Computed values

With r2SCAN+rVV10, we obtain for CuTa2Se5 in Cmcm a shortest Cu–Se bond length of 2.35 Å and a shortest Ta–Se bond length of 2.57 Å.
Calculations on monoclinic Sc5Ge2 in No. 15 with r²SCAN yield an average volume per atom of 21.8 Å^3/atom.
With r²SCAN, we obtain for Ti4AlCO2 in P63/mmc a real part of the dielectric function at 633 nm of -3.5 and an ε″(633 nm) of 20.
Calculations on tetragonal LaCuAl5 in No. 123 with r²SCAN yield a shortest Cu–Al bond length of 2.56 Å, an Al–Al nearest-neighbor distance of 2.69 Å and a shortest La–Al bond length of 3.08 Å.